{"compound": "Ge7Si4C3", "space_group": "R3m", "system": "neutral Si vacancy (site 4 of 4), 42-atom cell, from the pure elements", "method": "DFT-HSE06", "remark": "doubtful: it includes the strain energy of another functional's geometry", "E_form [eV]": 2.84}
{"compound": "MnAuZn2", "space_group": "I-4m2", "system": "(100) surface, 6.0 Å film", "method": "PBEsol+DMFT", "maximum PM-phase persistent d-shell moment [μB]": 3.800, "largest instantaneous d-electron local moment [μB]": 3.863}
{"compound": "TiVAl2 intermetallic", "system": "(100)-oriented slab, ~8 Å slab cut parallel to {110} of the tetragonal parent structure, with In occupying the outermost Al sites", "method": "DFT-r2SCAN", "remark": "doubtful", "calculated band gap Eg [eV]": 0.00}
{"compound": "Ce2Si7", "space_group": "Cmmm", "system": "(110) surface, 22.8 Å film", "method": "DFT-HSE06", "calculated band gap Eg [eV]": 0.00}
{"compound": "In3GaAl8As12 (indium gallium aluminum arsenide)", "space_group": "Cm", "method": "DFT-HSE06", "remark": "doubtful", "average electron effective mass [m_e]": 0.11}
{"compound": "Al3B2P5", "space_group": "R3m", "method": "DFT-r2SCAN", "cell length a [angstrom]": 3.603, "cell parameter along the c axis [angstrom]": 45.23}
{"compound": "GePt2Si2", "space_group": "P-1", "system": "neutral Si monovacancy (V_Si) (5-fold site), vs. pure elements, 30 atoms/cell", "method": "DFT-HSE06", "remark": "doubtful: it includes the strain energy of another functional's geometry", "E_form [eV]": 1.96}
{"compound": "Hf4MoPd3 intermetallic", "space_group": "P4/mmm", "system": "(110) face, 6.9-Å-thick slab", "method": "DFT-PBEsol", "vacuum work function [eV]": 4.13}